Crystal & Space group & Case & Functional & Theoretical smallest valence-to-conduction band gap at the same k-point [eV] \\
\hline
K2Li4Ac2BiSb3 & Cm, monoclinic & - & hybrid DFT (HSE06) & 1.137 \\
C10H8Cl2F2N2Pt & P-1, triclinic & external pressure of 0.5 GPa & HSE06+D3(BJ) & 3.699 \\
ZnGaAsS & R3m & -1.6% biaxial strain in the (0001) plane & MS0 & 1.349 \\
CAuClSe & Cmcm, orthorhombic & - & TASK & 2.920 \\